Computed values

When [Ni(C3H4N2)(OH)(H2O)4]⁺(aq) (octahedral, triplet, ligand bound by 1 ring N, protonated at ring N; ligand, in any protonation state: imidazole) is calculated with B3LYP-D4/C-PCM with 12 explicit outer waters, the mean coordination bond length ⟨Ni–N(ring)⟩ is 2.061 angstrom, the mean nickel–oxygen distance for coordinated OH⁻ is 2.047 angstrom, the mean Ni–O(aqua) distance is 2.147 angstrom, the hydrogen-bond number NHB (donor: solute, acceptor: outer waters) is 8 and the number of solute–outer water hydrogen bonds with the solute as acceptor is 4.